DFT results

* CdGa2Se2Te2 (P1): HSE12s calculated largest energy gap near the Fermi level 2.069 eV, calculated E_gap (HOMO-LUMO) 2.069 eV
* Ti₃Zn₃N (Fd-3m): optPBE-vdW formation energy per atom -0.74 eV per atom
* Ge2As2Te5 (P-3m1), Cd substituting for Ge, 1 in 8: CAM-B3LYP calculated largest energy gap near the Fermi level 2.553 eV, calculated E_gap (HOMO-LUMO) 2.553 eV
* rock-salt TiN (Fm-3m), Lu_Ti, on 1 of 16 sublattice sites: SevenNet-0 (machine-learned potential) substitutional energy 0.26 eV
* B₄As₃P (P-43m): DFT-PBEsol (remark: doubtful) static relative permittivity 9.9
* Fe₅Si (Cmmm): DFT-PBEsol DOS near E_F (about ±0.2 eV) 0.831 states/eV per atom, spin polarisation in the vicinity of the Fermi level 28.72 %, Hill shear modulus 108.1 GPa, E_Hill 280.7 GPa, max. atomic spin moment m_s 2.229 Bohr magnetons, VRH Poisson's ratio 0.299
* BaIrNiZn (R3m): DFT-PBEsol bulk modulus K 79 GPa
* ScIn2Ga2N5 (Cm), Si substituting for In (site 2 of 2), 1 in 6: DFT (r2SCAN) unit-cell edge length a 11.02 Å, b lattice parameter 3.335 Å, c-axis length 8.229 Å, average bond length at the dopant site (4 nearest neighbors) 1.783 Å, change in cell volume per atom -2.728 %
* La2Au7Al3 (P2/m), neutral B interstitial, 24-atom cell: mBEEF DOS near E_F (about ±0.4 eV) 0.394 states/eV per atom
* Pd₁₂CuSn₃ (P4/mmm), Cu_Sn (q = 0) (site 2 of 2), periodic cell with 32 atoms: hybrid DFT (HSE06) DOS near E_F (about ±0.4 eV) 0.478 states/eV per atom
* Ba3LiZn2Cd3Ga6 (C2): SOGGA11 (remark: doubtful: it includes the strain energy of another functional's geometry) alloy formation enthalpy from the Imm2 parent compounds BaZnCdGa₂ and BaLiCdGa₂ -0.596 meV/atom
* Sc₄AuAg₂In (R-3m): HSEsol DOS near E_F (about ±0.4 eV) 0.533 states/eV per atom